| crystal | space group | case | functional | strain along the (001) plane normal [%] |
|---|---|---|---|---|
| tetragonal Sr₂HfZrO₆ | P4/mbm | -2.4% biaxial strain in the (001) plane | DFT-PBE | 1.352 |
| tetragonal SrPbRu₂O₆ | I4̄2m | +0.5% biaxial strain in the (001) plane | DFT-PBE | -0.447 |
| MgCd2ZnTe4 | I-4 | +1% biaxial strain in the (001) plane | DFT-PBE | -1.234 |
| tetragonal Hf₄NbN₅ | I4/mmm | +3% biaxial strain in the (001) plane | DFT-PBEsol | -1.114 |